orthorhombic TaBiSr2O6 (Pmm2) was studied in SevenNet-0 (machine-learned potential), where its formation energy per atom equals -2.48 eV per atom.
tetragonal ordered InP0.5As0.5 (P-4m2) (under biaxial strain of +3% in the (001) plane) was studied in LAK (remark: without LO-TO splitting), where its maximum zone-center phonon frequency (no LO-TO splitting) equals 278 1/cm.